Simulation summary

With r2SCAN and r2SCAN+rVV10, we obtain for tetragonal SSe4Sr5 (I4/mmm, no. 139) a total (electronic + ionic) dielectric constant of 10.